DFT results

Within r²SCAN with half a core hole, the O atom (of those within 4 Å) whose 1s level changes most at an O vacancy (charge 0) in amorphous In-Zn oxide (In:Zn = 2:1) (remark: such values missed their lab check; a learned potential made the glass; some sites may ionize in a larger cell; some sites aren't minima in HSE06; some sites include a lasting rearrangement of the glass) is found to have a mean O K-edge absorption centroid energy of the 6 O atoms bonded to 3 In and 1 Zn (window 528–548 eV, broadening 1 eV, energy scale calibrated to the measured peak of ZnO) of 538.23 eV, a centroid of the O K-edge X-ray absorption spectrum between 528 and 548 eV, broadened by 1 eV, aligned to the experimental peak of ZnO and averaged over the 5 sites where O is coordinated by 4 In of 537.98 eV, a chemical shift of the O K-edge NEXAFS onset from the same atom's defect-free value, mean across 23 sites of -0.39 eV, a shift of the O K-edge absorption threshold with respect to the same atom in the absence of the defect, minimum across 23 sites of -1.37 eV, a ΔE_onset (O K-edge XAS, same atom with defect minus without, max over 23 sites) of 0.54 eV and a 1σ width of the distribution of O K-edge absorption onset shifts over 23 sites of 0.45 eV.